Calculated properties

Q: What does r2SCAN+rVV10 give for a gain peak (mostly the symmetric Si-H stretch of SiH3 bonded to Si) in the infrared difference spectrum (after less before, reacting groups only, field normal to the surface, 20 cm-1 line width) of the step SiH4(g) → SiH3* + H* (at an adatom and the nearest rest atom (bare Si and bare Si)) on clean Si(111)-2×2 with adatoms (1.5 nm² cell) (remark: not checked against measurements; this method's intensities are noisy on Si and Ge, and weak ones by twofold or more; the product may have lower forms)?
A: The infrared intensity gained (per cell, as that of one line of the same height) is 23 km/mol.

Q: What does r2SCAN+rVV10 give for a gain peak (mostly the antisymmetric deformation of CH3 bonded to Si; the higher in wavenumber of 2 such) in the infrared difference spectrum (after less before, reacting groups only, field normal to the surface, 20 cm-1 line width) of the step SiMe3(NMe2) → SiMe3* + NMe2* on bare α-Al2O3(0001) (1.4 nm² cell) (remark: not checked against measurements; the product may have lower forms)?
A: The infrared intensity gained (per cell, as that of one line of the same height) is 9.8 km/mol.

Task: estimate the r2SCAN+rVV10 result for a gain peak (mostly the C-H stretch of CH3 bonded to N) in the infrared difference spectrum (after less before, reacting groups only, field normal to the surface, 20 cm-1 line width) of the step Hf(NEtMe)4 → Hf(NEtMe)3* + NEtMe* on bare β-Si3N4(0001) (1.5 nm² cell) (remark: not checked against measurements; the product may have lower forms).
Answer: infrared intensity gained (per cell, as that of one line of the same height) 17 km/mol

Task: estimate the r2SCAN+rVV10 result for a gain peak (mostly the O-H stretch of hydrogen-bonded OH bonded to Si; the lower in wavenumber of 2 such) in the infrared difference spectrum (after less before, reacting groups only, field normal to the surface, 20 cm-1 line width) of the step O-H* + SiMe2(NMe2)2 → O-SiMe(NMe2)2* + CH4 on amorphous SiO2 surface model (OH coverage = 4.1 nm⁻²) (1.5 nm² cell) (remark: not checked against measurements; one small patch, and a learned potential made the glass; the product may have lower forms).
Answer: infrared intensity gained (per cell, as that of one line of the same height) 490 km/mol

Q: What does r2SCAN+rVV10 give for a gain peak (mostly the C-H stretch of CH3 bonded to N; the higher in wavenumber of 2 such) in the infrared difference spectrum (after less before, reacting groups only, field normal to the surface, 20 cm-1 line width) of the step SiMe3(NMe2) → SiMe3* + NMe2* on HfO2(-111) (monoclinic, clean surface) (1.3 nm² cell) (remark: not checked against measurements; the product may have lower forms)?
A: The infrared intensity gained (per cell, as that of one line of the same height) is 33 km/mol.

Q: What does r2SCAN+rVV10 give for a gain peak (mostly the O-H stretch of OH bonded to Ge) in the infrared difference spectrum (after less before, reacting groups only, field normal to the surface, 20 cm-1 line width) of the step O-H* + MoO2Cl2 → O-MoO2Cl* + HCl on (2×1)-reconstructed Ge(100) surface with each dimer capped by one OH and one H and all OH on the same side of the row (1.3 nm² cell) (remark: not checked against measurements; this method's intensities are noisy on Si and Ge, and weak ones by twofold or more; the product may have lower forms)?
A: The infrared intensity gained (per cell, as that of one line of the same height) is 16 km/mol.